Calculated properties

crystal & symmetry & method & remark & result \\
\hline
Sc$_2$InN & P6$_3$/mmc & r2SCAN meta-GGA & - & formation enthalpy -1.33 eV/atom \\
CaNbO$_4$ & P2$_1$/c & HSEsol & - & calculated direct band gap 4.29 eV; calculated band-gap energy (incl. SOC) 4.23 eV; density ρ 4.57 g/cc; energy above the convex hull of competing phases 86 meV per atom \\
Sr$_4$Cu$_2$O$_7$ (111) surface & C2/m & r2SCAN meta-GGA & may be polar & surface energy per unit area 0.76 J/m² \\
Sr5PbNb36O96 & Pm & r2SCAN meta-GGA & - & density ρ 5.09 g/cc; energy above the convex hull of competing phases 10 meV per atom; cohesive energy per atom 6.68 eV/atom \\